Simulation summary

At the LAK level, Zr2SnSrO6 (R3) shows a mh* (harmonic average over directions) of 1.180 mₑ.

At the PET-OMat-S (machine-learned potential) level, Ru2V2Ti2ScZr (P-4m2) shows a formation enthalpy of -0.2 eV/atom.